Calculated properties

| Crystal | Space group | Case | Functional | Remark | Result |
|---|---|---|---|---|---|
| O–Ga pair (neutral atoms, isolated) | - | zero of energy at infinitely separated atoms, lowest electronic state obtained | scalar-relativistic Hartree-Fock | not checked against measurements | E_int at R = 0.125 Å 11732.2 eV; E_int at R = 0.15 Å 8437.7 eV; E_int at R = 0.2 Å 4790.5 eV; E_int at R = 0.25 Å 3012.4 eV; E_int at R = 0.3 Å 2043.0 eV; E_int at R = 0.35 Å 1393.1 eV |
| an N vacancy near the interface of pseudomorphic Al0.25Ga0.75N on GaN(0001) | - | 1.0 Å into the Al0.25Ga0.75N from interface 1, the Ga face, (0001), of GaN against Al0.25Ga0.75N, at a site bonded to 4 Ga | HSE06 hybrid DFT | one site in one model; a metastable level; this method missed its lab check | trap energy ET − Ev in GaN band-edge reference, vertical transition +2 → +1 1.36 eV; E_relax after vertical transition (+2 → +1) 0.94 eV; trap energy ET − Ev in GaN band-edge reference, vertical transition +1 → +2 -0.19 eV; E_relax after vertical transition (+1 → +2) 0.61 eV; mass-weighted displacement ΔQ between charge states +2 and +1 3.6 amu^½ Å |
| single Co adatom on one layer of pseudomorphic Ni on Cu(100) | - | - | GGA-PBEsol | the added element's arrangement is assumed | closest Ni separation at the energetically most favourable adsorption site 2.24 Å; height h at the preferred adsorption site, above the top atom of the clean surface 1.23 Å; net Bader charge at the lowest-energy adsorption site 0.12 e; absolute value of the Hirshfeld-projected spin moment on the adatom, most stable site 2.12 μ_B |
| an O vacancy near the interface of SiO2 on Si0.75Ge0.25(001) strained to Si | - | 0.9 Å into the Si0.75Ge0.25 from interface 1, total charge 0, reaction: Si-Si + HF → Si-F + H-Si | RPBE + transition-state theory with a kT/h prefactor | one path at one site in one model; the reactants have a lower arrangement; not checked against measurements | log10 of the forward rate constant (s⁻¹) from the ZPE-corrected barrier at 125 °C 3.7; log10 of the forward rate constant (s⁻¹) from the ZPE-corrected barrier at 400 °C 7.7 |
| polar o-HfO₂ co-doped with cation-site Sc (6.25%) and anion-site F (3.12%) | - | zero pressure, one Hf₃₀Sc₂O₆₂F₂ SQS | r2SCAN+rVV10 | - | ECN(F) 2.9; average length of bonds to F 2.205 Å |
| amorphous indium gallium zinc oxide with an atomic ratio of In:Ga:Zn = 1:3:2 | - | O vacancy holding one H (charge 0; with one electron trapped on metals) | LAK on r2SCAN geometries | not checked against measurements; a learned potential made the glass; such forms are almost never the stable ones; some sites may ionize in a larger cell | standard deviation of the full EPR spectrum due to In, Ga and H hyperfine coupling, averaged over 18 sites 139.3 mT; second-moment width √M2 of the whole EPR spectrum from In, Ga and H hyperfine couplings (lowest of 18 sites) 47.9 mT; maximum standard deviation of the full EPR spectrum due to In, Ga and H hyperfine coupling among 18 sites 487.0 mT; 1σ variation in the total rms hyperfine broadening of the ESR spectrum by In, Ga and H nuclei over 18 sites 105.1 mT |
| bare iridium(111) | - | reaction SiMe3(NMe2) → SiMe3* + NMe2* (SiMe3(NMe2) = (dimethylamino)trimethylsilane), supercell area of 1.02 nm² | r2SCAN+rVV10 | not checked against measurements; a structure isn't fully relaxed | ΔE, separated reactants → adsorbed products, annealed surface -1.80 eV |
| the aqueous reaction HF + Sc(OH)2(OScF(OH)(H2O))(H2O) → ScF2(OH)(H2O) + Sc(OH)3(H2O) | - | undissociated molecules at 1 mol/L in pure water, no explicit solvent | ωB97M-V/SMD//B3LYP-D4 | checked against only a few measurements; the continuum hydrates HF too weakly | ΔG_rxn at 25 °C -32.3 kJ mol⁻¹; ΔE_rxn (electronic) -14.3 kJ mol⁻¹ |
| amorphous SiN:H containing 20 at.% hydrogen (modeled as Si₄₄N₆₂H₂₆) | - | reaction Si-N + NH3 → Si-NH2 + H-N of one molecule with one Si-N bond, bond selected as typical, Si–N distance 1.71 Å, first shell of 4 N for the attacked Si and 3 Si for the leaving N, Si–N–Si angles involving the bond 111°, 131° | transition-state theory on r2SCAN+rVV10 | not checked against measurements; the glass is a bond-switching model; the attacked bond doesn't fully break; no tunnelling or back reaction | log10 of the pre-exponential factor in s⁻¹ at 25 °C, including the zero-point contribution 14.6; common logarithm of the rate constant in s⁻¹ at T = 400 °C, given a molecule neighboring the bond -4.1; decadic logarithm of the rate in s⁻¹, normalised per bond, with the dissolved molecules in equilibrium with 1 bar of gas at 400 °C -20.8; log10 of the pre-exponential factor in s⁻¹ at 400 °C, including the zero-point contribution 13.5; common logarithm of the rate constant in s⁻¹ at T = 900 °C, given a molecule neighboring the bond 3.0; decadic logarithm of the rate in s⁻¹, normalised per bond, with the dissolved molecules in equilibrium with 1 bar of gas at 900 °C -9.9 |
| (101)-oriented α-cristobalite SiO₂ with a single-silanol surface concentration of 4.9 × 10¹⁴ cm⁻² | - | surface O atom (bonded to Si, and to Mo of the adsorbate; 0.1 Å above the adsorbate-free surface's top heavy atom) beside the adsorbed product of the step O-H* + MoOCl4 → O-MoOCl3* + HCl, θ = 0.61 nm⁻² | r2SCAN on r2SCAN+rVV10 geometries | the product may have lower forms | ground-state Bader charge of O -1.25 e; Bader charge of O with the core hole (hole charge included) -0.79 e |
| Rh(CH₂CHCH₂)₃ dissociation into Rh(CH₂CHCH₂)₂ and CH₂CHCH₂ on the Si-terminated (011) surface of MnP-type RhSi (lattice axes b < a < c) | - | - | rev-vdW-DF2 | this method puts whole depositions too far uphill | ΔE of reaction with adsorbates at infinite separation -2.28 eV |
| tetragonal (P42/nmc) phase of ZrO₂ doped with Al on 6.25% of cation sites, with 1.56% of the O sites vacant for charge compensation | - | in-plane lattice fixed to the polar phase's (111) plane at -2% biaxial strain, most stable orientation of this phase, one Zr₃₀Al₂O₆₃ special quasirandom structure | r2SCAN meta-GGA | not checked against measurements; the tetragonal cell is distorted, and is tetragonal only on average | average high-frequency dielectric constant ε∞ 4.88 |
| Ge(110)-Cl surface | - | reaction SiCl2(g) + Cl* → SiCl3* (insertion in a surface bond) at a surface Ge atom, surface supercell of 1.36 nm² | r2SCAN+rVV10 | includes the strain of a crowded layer | Si-Ge bond length of the newly formed bond in the product 2.54 Å; Si-Cl bond length of the newly formed bond in the product 2.03 Å |
| F-covered amorphous Al₂O₃ (7.2 F atoms/nm²) | - | reaction Al* + 3 F* + SiCl4(g) → Al vacancy + AlF2Cl(g) + SiFCl3(g) at a top Al atom (originally bonded to 2 O and 2 F), cell area 1.11 nm² | RPBE//r2SCAN+rVV10 | r2SCAN+rVV10 missed its lab check on which materials etch; one patch of a glass that a learned potential made; the surface is metastable, as it has a lower form | overall reaction energy, normalized per atom removed 1.49 eV |
| reaction RuO(tmm)* → Ru(tmm)* + O* on Ru(0001) | - | tmm: trimethylenemethane | RPBE//rev-vdW-DF2 | this method puts whole depositions too far uphill | ΔE of reaction with adsorbates at infinite separation -0.06 eV |
| A-La₂O₃ | - | interstitial F atom (Fᵢ) | HSE06 hybrid DFT | a lower state may be missing; this method missed its lab check | lowest stable charge state -1 e |
| amorphous In-Ga-Zn oxide (In:Ga:Zn = 3:1:1) | - | O atom (bonded to 1 In and 2 Zn at 1.88 to 2.07 Å), defect-free, quenched sample 2 | LAK on r2SCAN geometries | such values missed their lab check; a learned potential made the glass; the sign means little, as η is near 1 | ¹⁷O quadrupole coupling constant (C_Q) -4.83 MHz |
| HfO₂:Mn (3.12 cat%) in the monoclinic P21/c phase with compensating V_O on 1.56% of sites | - | zero pressure, one Hf₃₁MnO₆₃ SQS | HSE06 on r2SCAN+rVV10 geometries | not checked against measurements | highest occupied electronic level measured from that of the polar Pca2_1 structure, with energies lined up at the anions -0.02 eV; conduction band edge relative to that of the polar Pca21 phase, with levels aligned at the anions 0.20 eV |
| single silicon atom adsorbed on the Pd/Si-terminated (101̄0) face of Pd₂Si in the Fe₂P structure | - | ideal bulk truncation, energetically most favorable termination | RPBE | not checked against measurements; the crystal distorts easily, so it may depend on the cell | effective formation energy (stoichiometric bulk reference, 300 °C) 0.69 eV |
| Si₂Ti | Fddd | C54, b < a < c, uniaxial strain ⊥ (100), transverse lattice vectors fixed | r2SCAN meta-GGA | - | energy relative to the unstrained structure at 12% tensile strain 142.2 meV atom⁻¹; energy relative to the unstrained structure at 15% tensile strain 183.7 meV atom⁻¹ |
| single Sb atom on free-standing ML 1T-PtS₂ with a top-bottom S vacancy pair at the shortest possible separation | - | - | RPBE on r2SCAN+rVV10 geometries | the same calculation in r2SCAN+rVV10 missed its lab check; may not be converged; the empty opening is metastable | binding strength at the deepest site, measured from the isolated atom (positive if bound) 2.80 eV; ETS − E_free atom for penetration through the sheet -1.15 eV; energy at the most stable site relative to an adatom on the pristine sheet -2.53 eV; saddle-point energy for permeation through the sheet, relative to an adatom on the pristine sheet -0.87 eV |
| H at an interstitial site in amorphous In-Zn oxide (In:Zn = 1:5 at. ratio) | - | q = -1, O–H group with O–Zn = 2.02 Å, O–In = 2.21, 2.42 Å, H···O = 1.8 Å to the next O | r2SCAN meta-GGA | a learned potential made the glass; this method's wavenumbers just missed their lab check | harmonic O–H bond-stretching wavenumber 3294 1/cm; O-H bond length 0.986 Å; net atomic charge of H from Bader analysis 0.60 e |
| monoclinic Ga₂O₃ | - | Ga vacancy (V_Ga), charge -2, spin 1/2, on the Ga site with 4 O at a mean 1.84 Å, about Cs symmetry, nucleus: Ga with 4 O at 1.82 to 1.87 Å, 3.26 Å from the atom with the most spin, mean of 2 alike | r2SCAN on HSE06 geometries | the state is in doubt | nuclear quadrupole coupling constant (NQCC) of gallium-69 14.8 MHz; N↑ − N↓ in the atom's Voronoi cell -0.001 electrons |
| Al vacancy on Al-terminated A15 Mo3Al(210) | - | ideal bulk truncation, energetically most favorable termination | RPBE | the same calculation in r2SCAN missed its lab check on pure metals' adatoms; this ideal face wouldn't be stable in equilibrium | Em∥, migration barrier in the [001] direction 1.73 eV; Q∥ (E_f + Em) for diffusion parallel to [001], stoichiometric crystal at 300 °C 2.79 eV |
| polar Pca2₁ phase of Hf₀.₅Zr₀.₅O₂ with 6.25 cat.% Y and compensating vacancies on 1.56% of O sites | - | (111) film, -3% biaxial strain, Hf₁₅Zr₁₅Y₂O₆₃ SQS cell, single domain, axis 1 = long axis, axis 3 ∥ P (fluorite reference) | r2SCAN+rVV10 | - | e33 (clamped-ion) 0.61 C/m²; internal-strain term of e33 -2.95 C/m²; clamped-ion elastic modulus C33 469 GPa |
| one K atom on suspended single-layer 1H-WSe₂ with a pair of neighbouring V_Se in the upper face | - | - | r2SCAN+rVV10 | this method missed its lab check | binding strength at the deepest site, measured from the isolated atom (positive if bound) 2.51 eV; ETS − E_free atom for penetration through the sheet 5.55 eV; energy at the most stable site relative to bulk K -1.59 eV; formation energy of the pass-through transition state, referenced to bulk K 6.47 eV; energy at the most stable site relative to an adatom on the pristine sheet -1.30 eV; saddle-point energy for permeation through the sheet, relative to an adatom on the pristine sheet 6.77 eV |
| Br₂ adsorbed on the hydroxylated monoclinic ZrO₂ (1̄11) surface (4.5 bridging OH/nm²) | - | intact molecule, surface coverage 0.75 nm^-2 | ωB97M-V//r2SCAN+rVV10 | not checked against measurements; a bond of the surface opens | E_slab+ads − E_slab − E_ads,free -0.57 eV |
| amorphous Al2O3 on amorphous In3GaZn2O8 | - | O vacancy with added 2 H (charge +3; spin moment 1 μB; 1.9 Å into the amorphous In3GaZn2O8 from the interface; nearest its centre are O at 1.1 Å, H at 1.2 Å and H at 1.3 Å) in a stack | PBEsol on HSE06 geometries | atoms' shifts narrowly missed their lab check; one small model of the interface; includes a wider rearrangement of the stack; the passivant doesn't stay bonded at the defect | initial-state shift in the 2p binding energy of one zinc atom caused by the defect centered 4.7 Å away 0.89 eV |
| reaction Al(N(CH3)2)2(CH3O)* → Al(N(CH3)2)2* + CH3O* on Al-terminated Al3Ta(110) | - | - | RPBE//rev-vdW-DF2 | - | transition-state energy relative to the adsorbed reactant 0.62 eV; TS energy vs. gas-phase reactant -1.09 eV |
| adsorbate-free Al(111) | - | etch step SF6(g) → 3 F (each on 1 Al) + SF3 (near the surface, with no covalent bond to it), where the SF3 is held as a cation (SF6 breaking its S-F bond), cell area 1.10 nm² | r2SCAN+rVV10 | a structure isn't fully relaxed | interatomic F-S distance in the activated complex (bond cleaved by the reaction) 1.77 Å; ν_imag of the transition state (lower bound) 403 1/cm |
| RbAu4In6 | P-6m2 | r2SCAN structure | r2SCAN + Boltzmann transport with a constant mean free path | this method missed its lab check | nH(295 K) from the magnitude of the mean Hall coefficient 1.59 ×10²² cm⁻³; Hall mobility per nanometre of carrier mean free path (T = 295 K) 2.24 cm² V⁻¹ s⁻¹ |
| 4-atom nickel nucleus on the surface of monolayer WS₂ | - | most stable 3D or vertical isomer | r2SCAN+rVV10 | - | shortest Ni-Ni distance in the cluster 2.34 Å; distance to the nearest surface S atom 2.11 Å; Bader charge transfer from the cluster to the support (positive when the cluster loses electrons) 0.88 e; net Hirshfeld spin moment of the cluster 0.5 μ_B; energy to detach the cluster from the support with its shape held frozen (positive if bound) 5.96 eV |